Calculated properties

| crystal | symmetry | system | theory | remark | result |
|---|---|---|---|---|---|
| YTlB2O6 | R-3, #148 | - | MACE-MPA-0+D3(BJ) (machine-learned potential) | - | stiffness matrix element C44 46.13 GPa; Poisson's ratio from the Hill-averaged bulk and shear moduli 0.338; speed of sound (longitudinal, polycrystalline) 5.767 km/s; transverse wave speed cT in a polycrystalline solid 2.851 km/s; Debye temperature derived from elastic moduli 417.5 K |
| C4H16Cl6N2Pt | Immm | -0.8% uniaxial strain along [100] | r2SCAN+rVV10 | doubtful | harmonic average of the effective mass of holes over crystal directions 4.662 m₀ |
| Ga2AlPAs2 | P3m1, #156 | - | GFN1-xTB (tight binding) | - | lowest zone-center optical phonon frequency (negative if imaginary) 34.70 1/cm |
| CdZn3S2Te2 | R3m | - | hybrid DFT (HSE06) | - | theoretical energy gap 0.72 eV |
| CrIr4Rh2Pd | P-4m2, #115 | - | DFT (PBEsol) | - | unit cell dimension a 3.789 Å; c 7.590 Å; mass per unit volume 17.27 g/cm3; mean nearest-neighbour (NN) spacing 2.643 Å |
| MoNi7 | Fm-3m, #225 | -3% isotropic strain within the (001) plane | DFT (PBEsol) | - | volume per atom 10.7 Å3/atom |
| CsIF2 | P63/mmc, #194 | - | DFT (r2SCAN) | - | formation energy from the elements -2.09 eV per atom |
| Pd8Cu | I4/mmm, #139 | - | DFT (r2SCAN) | - | volume per atom 14.6 Å3/atom |